Calculations on SnMg3CaN4 in Cm, no. 8 with DFT-r2SCAN yield an average distance from the Ca site to its 2 nearest neighbors of 2.508 angstrom.